Simulation summary

- clean Ru(0001), surface Ru atom (bonded to 9 Ru, and to O of the adsorbate; 0.1 Å above the adsorbate-free surface's top heavy atom; one of 3 alike) beside intact adsorbed RuO4, coverage 0.99 × 10¹⁴ cm⁻²: PBEsol ΔSCF on r2SCAN+rVV10 geometries (remark: its lab check passed, but had no case like this; partly dissociated, with a bond stretched by over 18%; at best metastable, as a reacted form is lower) Ru 3d5/2 core-level binding energy (CLBE, Fermi-level reference, aligned to one measured peak) 279.95 eV, Ru 3d5/2 chemical shift referenced to the substrate's own Ru 3d5/2 line -0.04 eV